DFT results

At the rev-vdW-DF2 level, AgGaP2Se6 (space group C2) shows an enthalpy of formation of -0.18 eV per atom.
According to LDA, VMo3Ga2C2 (space group P3m1) (remark: doubtful: it includes the strain energy of another functional's geometry) has an enthalpy of formation of -0.27 eV per atom.
At the GGA-PBEsol level, PdCuSn (space group I4/mmm) shows an enthalpy of formation of -0.29 eV per atom.
According to AM05, Ta5Mo2 (space group R-3m) has an enthalpy of formation of -0.11 eV per atom.